| Crystal | Symmetry | Case | Functional | Remark | Result | experiment |
|---|---|---|---|---|---|---|
| C3MoTa2 | #139 | - | optB88-vdW | - | density of states within about 0.2 eV of the Fermi level 0.381 states/eV per atom | - |
| hafnium(IV) silicate | #216 | - | B3LYP | - | calculated band gap 6.55 eV | HfSiO4 (amorphous): band gap = 6.0 eV |
| Sr2TiRuO6 | P4/mmm | -3% uniaxial strain along [100] | SevenNet-l3i5 (machine-learned potential) | - | volume 12.2 Å³/atom | - |
| vacancy-ordered double perovskite Cs2SnBr6 | Fm-3m | - | LDA | - | volume 31.9 Å³/atom | - |
| Hf3S5Se | #156 | - | PET-OMat-S+D3(BJ) (machine-learned potential) | - | lowest optical phonon at the zone centre (negative if imaginary) 22.97 cm⁻¹ | - |
| Pb5Sb | R32 | on the lattice of Hg5Sb | PBEsol | - | density of states within about 0.2 eV of the Fermi level 0.450 states/eV per atom | - |
| GaSeTeTl | #69 | uniaxial strain ε = +1% along [100] | PBE | - | volume 30.3 Å³/atom | - |
| SrTi2SnO6 | Fm-3m | - | PBE | doubtful | hole mass (harmonic mean over directions) 0.930 m_e | - |